Task: estimate the r2SCAN+U result for ZnVO3 (C2/c) (remark: the magnetic order is undecided).
Answer: largest local moment 0.82 μ_B, net magnetization 0.22 T and FM stabilisation energy against the most favourable competing order 1 meV per magnetic atom

Q: What does r2SCAN+U give for Mn2Ge3O8 (C2/m, monoclinic)?
A: The largest local moment is 4.19 μ_B, the net magnetization is 0.00 T and the FM stabilisation energy against the most favourable competing order is -3 meV per magnetic atom.

Task: estimate the r2SCAN+rVV10 result for La10Sn3Sb3 (P-62m, hexagonal).
Answer: largest local moment 0.42 μ_B, net magnetization 0.14 T, absolute DOS spin polarization at E_F 12 % and FM stabilisation energy against the most favourable competing order 18 meV per magnetic atom

Task: estimate the r²SCAN result for ScNi4Au (F-43m) (remark: the magnetic order is undecided).
Answer: largest local moment 0.38 μ_B, net magnetization 0.19 T, absolute DOS spin polarization at E_F 61 % and FM stabilisation energy against the most favourable competing order 2 meV per magnetic atom

Task: estimate the r2SCAN+U result for Li4Co3Mn(PO4)4 (Pm).
Answer: largest local moment 4.22 μ_B, net magnetization 0.08 T and FM stabilisation energy against the most favourable competing order -11 meV per magnetic atom

Task: estimate the r²SCAN result for Sr4BiZrV6O22 (P1, triclinic) (remark: the magnetic order is undecided).
Answer: largest local moment 0.61 μ_B, net magnetization 0.02 T and FM stabilisation energy against the most favourable competing order 0.0 meV per magnetic atom

Q: What does HSE06 give for VSi2O6 (C2/c, monoclinic) (remark: the magnetic order is undecided)?
A: The largest local moment is 0.75 μ_B, the net magnetization is 0.00 T and the FM stabilisation energy against the most favourable competing order is 0.0 meV per magnetic atom.

Q: What does r²SCAN give for Ga24RuB7N32 (P1) (remark: the magnetic order is undecided)?
A: The largest local moment is 0.56 μ_B, the net magnetization is 0.02 T and the FM stabilisation energy against the most favourable competing order is 0.0 meV per magnetic atom.